First-principles data

At the r2SCAN+rVV10 shifted to the HSE06 gap level, Rb$_2$ThCl$_4$F$_2$ [C2/m, monoclinic] shows an optical absorption edge at 1 μm⁻¹ (direct transitions only) of 6.66 eV, a calculated E$_{onset}$ − E$_g$ of 0.34 eV, an optical absorption edge at 10 μm⁻¹ (direct transitions only) of 6.87 eV, a direct absorption coefficient at 589 nm of 0.00 per μm and a theoretical maximum power conversion efficiency of a 0.5 μm thick solar cell from direct absorption of 0.0 %.